## RbHC4O4Cl6 (space group #15)
HSE06 results
calculated band gap: 5.90 eV

## LiAlO2 (space group P41212)
HSE06 results
calculated band gap: 6.55 eV

## Tl3Sc(AsO4)2 (space group #164)
HSE06 results
calculated band gap: 4.31 eV

## ordered K1.5Li0.5MgCl4 (space group #164)
HSE06 results
calculated band gap: 6.31 eV

## Ca10Ge6F (space group I-42m)
HSE06 results
calculated band gap: 0.00 eV

## LiCdBO3 (space group #174)
HSE06 results
calculated band gap: 3.89 eV

## CaAgAu3 (space group #63)
HSE06 results
calculated band gap: 0.00 eV

## BaLaFeO4 (space group I4mm)
HSE06 results
calculated band gap: 3.49 eV

## Mg2Au2Zn (space group Immm)
r²SCAN results
calculated band gap: 0.00 eV

## GaTa2V2Se8 (space group #44)
r²SCAN results
calculated band gap: 0.16 eV

## K3Co2Br8 (space group #166)
r²SCAN+U+rVV10 results
calculated band gap: 0.00 eV

## LaMn12 (space group #119)
r²SCAN results
calculated band gap: 0.00 eV